Ca2Zn7Al (space group P-4m2), substitutional Ta on the Ca site (Ta_{Ca}), 1 in 8; rev-vdW-DF2 (remark: doubtful: it includes the strain energy of another functional's geometry); substitutional energy: 2.80 eV
scandium monotelluride (ScTe) (space group P6_3/mmc), substitutional In on the Sc site (In_{Sc}), 1 in 16; DFT (r2SCAN); substitutional energy: 2.20 eV